With DFT-LDA, we obtain for TiNbO4 [Cmmm] (+4.5% shear strain between [001] and [010]) a density of states within about 0.2 eV of the Fermi level of 0.562 states/eV per atom.

With WC, we obtain for TiTa3NbC5 [R3m] a density of states within about 0.2 eV of the Fermi level of 0.294 states/eV per atom.